First-principles data

r²SCAN molecular dynamics predicts that one impact of a neutral 35 eV Ar atom on initially bare Si(100), with buckled dimers (p(2×2)), after adding 13.5 F per nm² (incident along the normal, aimed at a point 0.1 Å from the highest Si atom, on a line that passes 1.30 Å from F 0.8 Å above the top and 1.50 Å from F 0.6 Å above the top, slab at 0 K) (remark: not checked against measurements; one trajectory, not a mean) has a number of the slab's bonds left broken (between the atoms that remain, after relaxing) of 2 and a number of new bonds in the slab (between the atoms that remain, after relaxing) of 2.